First-principles data

Ti2Fe4SnC in P4/mmm | LDA (remark: without LO-TO splitting) | top zone-centre optical mode: 370 cm^-1
KLaSn2O6 in P4/mmm | PBEsol+U (remark: without LO-TO splitting) | top zone-centre optical mode: 732 cm^-1
NbNF in Pmn21 | SevenNet-0 (machine-learned potential) (remark: without LO-TO splitting) | top zone-centre optical mode: 694 cm^-1
TiVO4 in Pnc2 | MACE-MPA-0 (machine-learned potential) (remark: without LO-TO splitting) | top zone-centre optical mode: 715 cm^-1
As1 Cu1 K2 in Cmcm, No. 63 | PBE (remark: without LO-TO splitting) | top zone-centre optical mode: 264 cm^-1
VGe2 in I4/mmm, at 3 GPa | PBEsol (remark: without LO-TO splitting) | top zone-centre optical mode: 255 cm^-1
titanium orthosilicate in I-4, No. 82 | rigid-ion Morse (force field) (remark: without LO-TO splitting) | top zone-centre optical mode: 1058 cm^-1
TaNbSb2 in Imm2 | PET-MAD-S 1.6+D3(BJ) (machine-learned potential) (remark: without LO-TO splitting) | top zone-centre optical mode: 245 cm^-1
PdAg5Sn2 in Pmm2 | MACE-MPA-0 (machine-learned potential) (remark: without LO-TO splitting) | top zone-centre optical mode: 139 cm^-1
Ge2 Na1 in P-3m1, No. 164, same cell size and shape as SrGe2 | PBE (remark: without LO-TO splitting) | top zone-centre optical mode: 224 cm^-1
C1 Cr3 N3 Ta1 in P3m1, No. 156 | r2SCAN (remark: without LO-TO splitting) | top zone-centre optical mode: 745 cm^-1
GeSi5 in Imm2, +3% uniaxial strain along [001], other dimensions held | Tersoff (force field) (remark: without LO-TO splitting) | top zone-centre optical mode: 510 cm^-1